uncovered TiN(100) surface, reaction ZrCl4 → ZrCl3* + Cl* (dissociative adsorption), 1.16 nm² surface cell by transition-state theory on RPBE//r²SCAN+rVV10 (remark: r2SCAN+rVV10 missed its lab check on barriers; its electronic state is in doubt) => log10 k_ads→TS (k in s⁻¹) at 100 °C -4.6, log10 k_ads→TS (k in s⁻¹) at 200 °C -0.9, log10 k_ads→TS (k in s⁻¹) at 300 °C 1.6, log10 k_ads→TS (k in s⁻¹) at 400 °C 3.4
amorphous mixed oxide of indium, gallium and zinc in the atomic proportions 1:4:1, O atom (bonded to 3 Ga; 3.26 Å from the defect) at interstitial H (charge -1; as a hydroxyl; nearest metals Ga at 2.4 Å, Ga at 2.5 Å, Ga at 2.9 Å, In at 3.1 Å and Ga at 3.3 Å) by LAK on r²SCAN geometries (remark: such values missed their lab check; a learned potential made the glass; metals trap two of the electrons, and in HSE06 such forms are almost never as stable as charge +1) => ¹⁷O quadrupole coupling C_Q (eQV_zz/h) 4.61 MHz
2H-phase MoS2 (P63/mmc) with 2% Ta-for-Mo substitution (dopant concentration 3.7×10²⁰ cm⁻³), ordered uncharged dopants in a bulk layered crystal, r2SCAN+rVV10-optimized lattice of the undoped material, spin-orbit effects ignored by LAK on r²SCAN+rVV10 geometries (remark: the same calculation in HSE06 missed its lab check) => c-axis optical effective mass of the pure host with the Fermi level rigidly shifted to give the same hole density 0.886 m_e, m_opt,⊥c of the pristine host under rigid-band hole doping to the same carrier concentration 0.736 m_e
perovskite phase of BaZrO3, space group I4/mcm, zero stress, pseudocubic axes with a ≤ b ≤ c by LDA (remark: this method missed its lab check) => lattice constant a 4.137 Å, b-axis lattice constant 4.137 Å, lattice parameter c 4.164 Å, formula-unit volume 71.26 Å3
baddeleyite (ZrO2), H_i-O_i pair, charge +1, at a 3-fold site of O, C1 symmetry, local vibrational mode: the 3rd highest of 3, a bend or wag of H across its bond to O by r2SCAN => harmonic wavenumber ν̃ 895 cm-1
cubic C (Fd-3m), Cl_C defect, charge -1, spin 1, about C2v symmetry, nucleus: C with 4 C at 1.53 to 1.55 Å, 2.33 Å from the atom with the most spin, mean of 4 alike by DD-PBE0 on HSE06 geometries => isotropic HFCC for ¹³C 18.4 MHz, ¹³C anisotropic hyperfine parameter b (A∥ = a + 2b) 1.42 MHz, ∫(ρ↑ − ρ↓) dV over the atom's Voronoi cell 0.029 electrons
bilayer SnS2 in antiparallel alignment as it slides from the AbC AcB to the AbC BaC configuration, under 4 GPa of vertical compressive stress, atomic planes lettered upward, capitals mark anions by LDA (remark: not checked against measurements) => 2D elastic stiffness c11 (single layer) 77.5 N/m, 2D elastic stiffness c12 (single layer) 18.6 N/m
Si–H bond cleavage in the silicon cluster model SiH(SiH3)2-H by HF2⁻ in aqueous solution, plus 3 explicit H2O, etchant conc. 1 M, proceeding associatively by B3LYP-D4/C-PCM (remark: this method missed its lab check) => Gibbs energy change at 25 °C on going from the structure at the foot of the ωB97M-V barrier to the one at its top 94.5 kJ/mol
the aqueous equilibrium [Pb(NH2OH)(H2O)5]²⁺ ⇌ [Pb(NH2OH)(OH)(H2O)4]⁺ + H⁺, ligand, in any protonation state: hydroxylamine by r²SCAN-D4/SMD//B3LYP-D4 with no outer waters and a literature proton hydration energy (remark: the same calculation in ωB97M-V/SMD missed its lab check; the method's mean absolute error on like measurements is 4.0 log units) => pKa value at 25 °C 6.5
elementary step CH3NH* + * → CH3N* + H* on Mo(321) by rev-vdW-DF2 => nitrogen-hydrogen distance in the activated complex (bond being broken) 1.33 Å, absolute value of the transition-state imaginary frequency, frozen slab 1108 cm-1, net charge on the adsorbate at the saddle point (Bader partitioning) -0.80 e, ΔE_ZPE‡ for the forward reaction -0.18 eV
electron-induced loss of a singly charged fluorine cation from gas-phase SiFBr leaving neutral SiBr and 2 free electrons by ωB97M-V//ωB97X-D3(BJ) (remark: not checked against measurements) => 0 K thermochemical threshold energy 23.77 eV
amorphous InGaZnO4 (cooled at 270 K/ps), O atom (neighbours Zn at 1.89 Å (which has 4 O), Zn at 1.97 Å (5 O), In at 2.09 Å (6 O)), defect-free, quenched sample 2 by r²SCAN ΔSCF (remark: not checked against measurements; a learned potential made the glass) => O 1s chemical shift in binding energy, referenced to the average of all O sites in the defect-free film -0.69 eV
L12 Cu3Au (Pm-3m), averaged over orientations, single crystal with fully diffuse surfaces by r²SCAN + a Boltzmann size-effect model (remark: not checked against measurements; its bulk resistivity comes from a calculation that missed its lab check) => resistivity at 295 K for a film thickness of 5 nm 11.1 uOhm cm, resistivity at 295 K for a film thickness of 10 nm 7.41 uOhm cm, resistivity at 295 K for a film thickness of 20 nm 5.34 uOhm cm, resistivity at 295 K for a film thickness of 50 nm 3.98 uOhm cm
dehydrated amorphous SiO2 with strained, exposed Si sites and 1.4 free OH/nm², surface O atom (bonded to H and Si; 0.3 Å below the surface's top heavy atom; one of 2 alike) by PBEsol ΔSCF on r²SCAN+rVV10 geometries (remark: its lab check passed, but had no case like this; one small patch, and a learned potential made the glass; the surface is metastable, as it has a lower form) => O 1s ionization potential (IP, relative to vacuum, aligned to one experimental line) 538.63 eV, E_B(O 1s) − E_B(substrate O 1s) 0.46 eV
dissociation of adsorbed MoBr3 into MoBr2* and Br* on Si-terminated Mo3Si(110) by RPBE//rev-vdW-DF2 (remark: this method puts whole depositions too far uphill) => ΔE_rxn (species adsorbed separately) -0.09 eV
the reaction cyclo[CH2CH2CHCHCH2CHCHCH]* → cyclo[CH2CHCHCHCH2CHCHCH]* + H* on Al-terminated θ-CuAl2(001) by RPBE//rev-vdW-DF2 => activation barrier relative to the adsorbed reactant 1.27 eV